With PBEsol, we obtain for a (010) slab of orthorhombic Pt6NiZn2 [Fmmm] (film thickness 11.2 Å) a magnetic moment of 0.1 Bohr magnetons per atom.
With r2SCAN+D3(BJ)-ATM, we obtain for a (110) slab of cubic TiIrCuAl [F-43m] (film thickness 10.7 Å) a surface formation energy of 2.1 J/m².
Calculations on tetragonal RbKH2I4 [I422] with MACE-MPA-0 (machine-learned potential) yield a ΔHf of -0.9 eV per atom.
With PBEsol, we obtain for La2Ni2FeRuAl4 [P-4m2] a magnetic moment of 0.1 Bohr magnetons per atom.
Calculations on neutral Va_Au (site 2 of 3) in monoclinic Au5In [P2/m] (36-atom supercell, Au-rich conditions) with PBEsol yield a defect formation energy of 0.4 eV.
With HSE06, we obtain for tetragonal EuCo2Si2 [I4/mmm] an average DOS within approximately ±0.4 eV of the Fermi level of 0.309 states/eV per atom, a spin polarisation near the Fermi level of 25.38 % and a maximum local spin moment of 6.904 μ_B.
With BEEF-vdW, we obtain for Cd_Cu (site 1 of 2) in monoclinic Cu2NiSnO4 [P2/m] (sublattice concentration 1/8) (remark: doubtful: the moment doesn't fit the electron count, so bands are partly filled on this k-mesh) a computed highest occupied to lowest unoccupied eigenvalue gap of 0.000 eV.
In experiments on undoped Al2Te3 (hexagonal, P63mc), the band gap is 2.3 eV. Calculations on neutral Va_Te (2-fold site) in tetragonal aluminum telluride (Al2Te3) [I41md] (supercell size: 40 atoms) with HSE06 yield a computed largest gap near EF of 1.906 eV and a computed highest occupied to lowest unoccupied eigenvalue gap of 1.906 eV.
With LDA, we obtain for orthorhombic TaIrCu2Ni2 [Imm2] (remark: doubtful: it includes the strain energy of another functional's geometry) an excess enthalpy over a mechanical mixture of F-43m TaIrCu4 and F-43m TaIrNi4 of 16.96 meV atom⁻¹.
Calculations on In2HfO5 [Cmcm] with r2SCAN+D3(BJ) yield a CBM effective mass of 0.34 mₑ.
Calculations on a (110) slab of orthorhombic MoPd2Ge3 [Pmc21] (film thickness 10.0 Å) with PBEsol yield a work function of 4.6 eV.
Calculations on monoclinic Mg2SiGeO6 [C2/m] with HSE06 yield a unit cell dimension a of 9.209 Å, a b-axis lattice constant of 2.743 Å, a c of 6.787 Å, a crystal density of 4.755 g/cm^3, a ⟨dNN⟩ of 1.866 Å and a conventional unit-cell parameter β of 91.50 degrees.
With LDA, we obtain for Mn_Ru in tetragonal Ti3Ru2Fe [P4/mmm] (with 25% manganese) (remark: doubtful: the average over energy may be far from the value at the Fermi level itself, and can even change the other way) an average DOS within approximately ±0.4 eV of the Fermi level of 0.518 states/eV per atom.
Calculations on a (10-10) slab of trigonal La3Bi2Se [P-3m1] (film thickness 3.9 Å) with HSE03 (remark: doubtful) yield a work function of 2.9 eV.
With SevenNet-l3i5+D3(BJ) (machine-learned potential), we obtain for Zn_In in rhombohedral ScCd3InO6 [R3m] (sublattice concentration 1/4) a substitution energy of 2.0 eV.
Calculations on a (001) slab of orthorhombic Fe2GeO5 [Cmcm] (film thickness 9.4 Å) with r2SCAN yield a computed bandgap energy of 0.0 eV.
With HSE06, we obtain for tetragonal In2CS [P-4m2] an average volume per atom of 21 Å³ per atom.
Calculations on an atomically thin sheet of rhombohedral GeSbTe3 [R3m] (2-layer) with rVV10 (remark: doubtful) yield a work function of 5.1 eV.
Calculations on orthorhombic AgS2 [Fmmm] with r2SCAN yield an average DOS within approximately ±0.4 eV of the Fermi level of 0.152 states/eV per atom.
Calculations on Br_Cl in trigonal Ac2NOCl [P3m1] (sublattice concentration 1/9) with optPBE-vdW yield a substitution energy of 0.4 eV.
Calculations on orthorhombic Cd2HgO3 [Imm2] with LDA yield a bulk modulus K of 111 GPa.
Calculations on monoclinic MgCd2S2Se [Cm] with HSE06 yield a unit cell dimension a of 7.221 Å, a b-axis lattice constant of 4.168 Å, a c of 10.25 Å, a crystal density of 4.224 g/cm^3, a ⟨dNN⟩ of 2.537 Å and a mean nearest-neighbour (NN) distance of selenium for a coordination number of 4 of 2.605 Å.
Calculations on monoclinic Hf15Te11Br [Cm] with r2SCAN+rVV10 yield an average DOS within approximately ±0.4 eV of the Fermi level of 0.518 states/eV per atom.
With r2SCAN, we obtain for Ta2WPt [Ama2] a ΔHf of -0.3 eV per atom.